{"compound": "Ru4Rh3Pt2", "space_group": "C2/m", "method": "r²SCAN", "plasma frequency [eV]": 5.90, "root-mean-square Fermi velocity [×10⁵ m/s]": 4.49, "ρ0λ product [×10⁻¹⁶ Ω m²]": 6.93, "minimum plasma frequency [eV]": 5.82, "max. plasma freq. [eV]": 6.00, "ρ0λ along the best axis [×10⁻¹⁶ Ω m²]": 6.80}
{"compound": "AgIn6Mg5", "space_group": "#71", "method": "r²SCAN", "plasma frequency [eV]": 8.11, "root-mean-square Fermi velocity [×10⁵ m/s]": 12.7, "ρ0λ product [×10⁻¹⁶ Ω m²]": 9.98, "minimum plasma frequency [eV]": 7.76, "max. plasma freq. [eV]": 8.50, "ρ0λ along the best axis [×10⁻¹⁶ Ω m²]": 9.25}
{"compound": "AlB", "space_group": "R3m", "method": "r²SCAN", "plasma frequency [eV]": 8.44, "root-mean-square Fermi velocity [×10⁵ m/s]": 13.5, "ρ0λ product [×10⁻¹⁶ Ω m²]": 9.59, "minimum plasma frequency [eV]": 7.98, "max. plasma freq. [eV]": 9.28, "ρ0λ along the best axis [×10⁻¹⁶ Ω m²]": 7.95}
{"compound": "Cu2Ge2Ni3", "space_group": "#166", "method": "r²SCAN", "plasma frequency [eV]": 5.53, "root-mean-square Fermi velocity [×10⁵ m/s]": 5.65, "ρ0λ product [×10⁻¹⁶ Ω m²]": 9.79, "minimum plasma frequency [eV]": 4.00, "max. plasma freq. [eV]": 6.15, "ρ0λ along the best axis [×10⁻¹⁶ Ω m²]": 8.38}
{"compound": "NiPt4Sb3Sr2", "space_group": "#115", "method": "r²SCAN", "plasma frequency [eV]": 3.69, "root-mean-square Fermi velocity [×10⁵ m/s]": 4.67, "ρ0λ product [×10⁻¹⁶ Ω m²]": 19.2, "minimum plasma frequency [eV]": 2.40, "max. plasma freq. [eV]": 4.18, "ρ0λ along the best axis [×10⁻¹⁶ Ω m²]": 15.2}
{"compound": "BiPtTi", "space_group": "#166", "method": "r²SCAN+rVV10", "plasma frequency [eV]": 2.42, "root-mean-square Fermi velocity [×10⁵ m/s]": 3.12, "ρ0λ product [×10⁻¹⁶ Ω m²]": 28.3, "minimum plasma frequency [eV]": 1.65, "max. plasma freq. [eV]": 2.73, "ρ0λ along the best axis [×10⁻¹⁶ Ω m²]": 23.7}
{"compound": "Al2NTa3", "space_group": "#213", "method": "r²SCAN", "plasma frequency [eV]": 1.98, "root-mean-square Fermi velocity [×10⁵ m/s]": 2.84, "ρ0λ product [×10⁻¹⁶ Ω m²]": 39.2}
{"compound": "Hf2Ir4ScZn", "space_group": "#166", "method": "r²SCAN", "plasma frequency [eV]": 4.21, "root-mean-square Fermi velocity [×10⁵ m/s]": 5.24, "ρ0λ product [×10⁻¹⁶ Ω m²]": 15.5, "minimum plasma frequency [eV]": 4.18, "max. plasma freq. [eV]": 4.26, "ρ0λ along the best axis [×10⁻¹⁶ Ω m²]": 14.9}
{"compound": "Al6AuBa", "space_group": "#123", "method": "r²SCAN", "plasma frequency [eV]": 4.25, "root-mean-square Fermi velocity [×10⁵ m/s]": 7.82, "ρ0λ product [×10⁻¹⁶ Ω m²]": 23.0, "minimum plasma frequency [eV]": 3.29, "max. plasma freq. [eV]": 4.65, "ρ0λ along the best axis [×10⁻¹⁶ Ω m²]": 20.0}
{"compound": "Ca2Cu3Ga2", "space_group": "#12", "method": "r²SCAN", "plasma frequency [eV]": 4.12, "root-mean-square Fermi velocity [×10⁵ m/s]": 5.70, "ρ0λ product [×10⁻¹⁶ Ω m²]": 18.3, "minimum plasma frequency [eV]": 2.58, "max. plasma freq. [eV]": 5.50, "ρ0λ along the best axis [×10⁻¹⁶ Ω m²]": 11.6}
{"compound": "Pt19Sr5", "space_group": "#166", "method": "r²SCAN", "plasma frequency [eV]": 3.23, "root-mean-square Fermi velocity [×10⁵ m/s]": 3.66, "ρ0λ product [×10⁻¹⁶ Ω m²]": 19.1, "minimum plasma frequency [eV]": 2.36, "max. plasma freq. [eV]": 3.58, "ρ0λ along the best axis [×10⁻¹⁶ Ω m²]": 16.1}
{"compound": "CaMgAuAl", "space_group": "Amm2", "method": "r²SCAN", "plasma frequency [eV]": 4.05, "root-mean-square Fermi velocity [×10⁵ m/s]": 6.27, "ρ0λ product [×10⁻¹⁶ Ω m²]": 20.0, "minimum plasma frequency [eV]": 3.58, "max. plasma freq. [eV]": 4.40, "ρ0λ along the best axis [×10⁻¹⁶ Ω m²]": 17.3}
{"compound": "Ga3La2", "space_group": "#63", "method": "r²SCAN", "plasma frequency [eV]": 2.27, "root-mean-square Fermi velocity [×10⁵ m/s]": 3.37, "ρ0λ product [×10⁻¹⁶ Ω m²]": 33.4, "minimum plasma frequency [eV]": 1.80, "max. plasma freq. [eV]": 2.99, "ρ0λ along the best axis [×10⁻¹⁶ Ω m²]": 19.9}
{"compound": "NbPtSe4", "space_group": "#8", "method": "r²SCAN+rVV10", "plasma frequency [eV]": 2.13, "root-mean-square Fermi velocity [×10⁵ m/s]": 2.46, "ρ0λ product [×10⁻¹⁶ Ω m²]": 28.4, "minimum plasma frequency [eV]": 1.07, "max. plasma freq. [eV]": 2.72, "ρ0λ along the best axis [×10⁻¹⁶ Ω m²]": 18.5}
{"compound": "GaMnNi4", "space_group": "#12", "method": "r²SCAN", "plasma frequency [eV]": 3.56, "root-mean-square Fermi velocity [×10⁵ m/s]": 2.96, "ρ0λ product [×10⁻¹⁶ Ω m²]": 12.4, "minimum plasma frequency [eV]": 2.59, "max. plasma freq. [eV]": 4.13, "ρ0λ along the best axis [×10⁻¹⁶ Ω m²]": 9.39}
{"compound": "Ga2Sn4Sr3", "space_group": "#12", "method": "r²SCAN", "plasma frequency [eV]": 1.60, "root-mean-square Fermi velocity [×10⁵ m/s]": 5.21, "ρ0λ product [×10⁻¹⁶ Ω m²]": 107, "minimum plasma frequency [eV]": 0.90, "max. plasma freq. [eV]": 2.14, "ρ0λ along the best axis [×10⁻¹⁶ Ω m²]": 66.4}